clean NiSi(010) (Pnma setting, b the shortest axis), surface Ni atom (bonded to 4 Si, and to 2 Si of the adsorbate; 0.2 Å above the adsorbate-free surface's top heavy atom) beside reacted Si2H6 (split into H4Si2 (on Ni) and 2 × H (on Si)), at a coverage of 0.89/nm²; PBEsol ΔSCF on r²SCAN+rVV10 geometries (remark: its lab check passed, but had no case like this; the thin slab distorts; the surface is metastable, as it has a lower form; other products may be lower); core-level Ni 2p3/2 binding-energy shift (relative to the substrate's own line): -0.11 eV